DFT results

ZrGeO4 (space group I41/amd), (110) surface, 7.1 Å film | HSE06 hybrid DFT | calculated band gap: 5.19 eV
Bi$_2$Ni$_4$Sb$_2$Zr$_3$ (space group I$\bar{4}$2m) | SevenNet-0 (machine-learned potential) | elastic constant C44: 28.29 GPa | Poisson's ratio (Hill average): 0.349 | longitudinal speed of sound in a polycrystal: 4.313 km/s | transverse speed of sound in a polycrystal: 2.076 km/s | elastic Debye temperature: 250.9 K
Pb3Sn2Se5 (space group R-3m), (11-20) surface, 4.3 Å film | HSE06 hybrid DFT | ionization potential: 5.01 eV
Br$_3$CsK$_2$ (space group Immm), neutral Cs on the K site, 30-atom cell, from the pure elements | GGA-PBEsol | formation energy: -0.06 eV
Mo$_5$Ta$_2$ (space group R$\bar{3}$m), neutral vacant Mo site (next to 10 Mo and 4 Ta), 28-atom cell | HSE06 hybrid DFT | density of states within about 0.4 eV of the Fermi level: 0.479 states/eV per atom
HfKO$_3$ (space group C2/m), neutral vacant K site, 40-atom cell | r²SCAN+D3(BJ) | net spin moment of the cell: 1 μB | largest spin moment on one atom: 0.180 μB
Ba$_2$Ga$_5$SnSr$_3$ (space group P$\bar{6}$m2), neutral H interstitial, 33-atom cell | GGA-PBEsol | density of states within about 0.4 eV of the Fermi level: 0.370 states/eV per atom
AsLaPdRhSb(100) surface (space group P4/nmm), 13.4 Å film | r²SCAN+SOC | calculated band gap: 0.00 eV